Computed values

crystal & space group & case & method & result \\
\hline
Ga$_{2}$ZrHf & C2, No. 5 & neutral Va$_{Ga}$ (next to 2 Ga, 2 Hf and 5 Zr), 32-atom cell & PBEsol & DOS within ~0.4 eV of E$_{F}$ 0.680 states/eV per atom \\
Au$_{2}$Mn & Pnma, No. 62 & neutral He$_{i}$, 24-atom cell & r2SCAN & DOS within ~0.4 eV of E$_{F}$ 0.360 states/eV per atom; cell spin magnetic moment 0.025 μB; maximum atom-resolved spin moment 4.357 μB \\
Y$_{4}$AsSe$_{3}$ & Cmmm, No. 65 & neutral Va$_{Se}$ (site 2 of 2), 32-atom cell & r2SCAN & DOS within ~0.4 eV of E$_{F}$ 0.435 states/eV per atom \\
Pt3Al & I4/mcm & Pd substituting for Al, 25% Pd & GAM & DOS within ~0.4 eV of E$_{F}$ 0.968 states/eV per atom \\
RhFe$_{4}$Cr & F-43m, No. 216 & - & HSE06 & DOS within ~0.4 eV of E$_{F}$ 0.527 states/eV per atom; spin polarisation in the vicinity of the Fermi level -28.02 %; maximum atom-resolved spin moment 3.600 μB \\
GaPtRh$_{6}$ & C2/m, No. 12 & neutral Ga$_{Pt}$, 32-atom cell & r2SCAN & DOS within ~0.4 eV of E$_{F}$ 1.091 states/eV per atom \\
In$_{3}$Sr$_{5}$ & Fmmm, No. 69 & Ba$_{Sr}$ (8-fold site), 1 in 20 & PBEsol & DOS within ~0.4 eV of E$_{F}$ 1.111 states/eV per atom \\
In$_{2}$Au$_{2}$Mg$_{3}$Ge$_{2}$ & Cm, No. 8 & - & PBEsol & DOS within ~0.4 eV of E$_{F}$ 0.319 states/eV per atom \\